crystal, space group, system, experiment, theory, E_form [eV/atom]
AuSTl, #51, -, -, DFT-r2SCAN, -0.3
FHY, #129, -, -, rev-vdW-DF2, -2.2
AlCuPr, #189, -, -, DFT-r2SCAN, -0.4
F₈NOSb, #1, nonmagnetic calculation, -, r2SCAN+rVV10, -1.6
BaBr₃Na, #63, -, -, DFT-r2SCAN, -2.2
CaCuNiP₂, #119, -, -, DFT-r2SCAN, -0.8
AgAu₂Li₃Te₃, #12, -, -, DFT-r2SCAN, -0.6
(SF3)(BF4), P3, -, (SF3)(BF4) (phase not stated): formation enthalpy = -2025 kJ/mol (298 K), r2SCAN+rVV10, -2.4
LaMg₁₁Zn, #12, -, -, DFT-r2SCAN, -0.1
Cl₂Cs₂F₂Ge, #42, -, -, r2SCAN+rVV10, -2.3
Sc₃Tc₈Zr, #156, -, -, DFT-r2SCAN, -0.3
In₂IrMg₂Rh, #134, -, -, DFT (LDA), -0.4
GaMg₆NaS₈, #225, -, -, r2SCANh, -1.5
AgCdMg₄PtRh, #123, -, -, DFT-r2SCAN, -0.4
Co₄Sb₉Sn₃Y, #146, -, -, r2SCAN+rVV10, -0.2
Be₃PoTe₂, #44, -, -, r2SCAN+rVV10, -0.3